Computed values

| crystal | symmetry | method | result |
|---|---|---|---|
| InBN2 | P-4m2 | BLYP | average electron effective mass 0.19 m_e |
| RbK2OCl | P4/mbm | PBEsol | ΔHf -1.4 eV atom⁻¹ |
| germanium dioxide (GeO2) | I4_1/amd | HSE06 | min. optical phonon freq. at Γ (imag. as negative) 203.6 cm-1 |
| Cd3Sc3As3SeS2 | Cm | PBE0 | calculated Eg^dir 3.289 eV |